We ran r²SCAN+rVV10 with HSE06 band edges on N on Te's site in BaYCuTe3 (Cmcm) (site 4c at 0 0.93 0.25, in the growth that favours it most) and found that its formation energy with Fermi level in mid gap is 2.15 eV.
When a (01-12) slab of YCa2SbO6 (No. 148) (CaO-terminated, with CaO beneath and, on the other side, O-terminated, with O and YSb beneath) is calculated with r²SCAN, the mean surface energy is 1.23 J/m², the filled surface states above valence top is 0.41 eV, the empty surface states below conduction bottom is 1.34 eV and the mean tensile surface stress averaged over directions is 1.2 N/m.